First-principles data

VZrSi in P4/nmm
functional: r2SCAN
interband part of Im ε(ω) at a photon energy of 3 eV: 14
interband part of Im ε(ω) at a photon energy of 5 eV: 8.9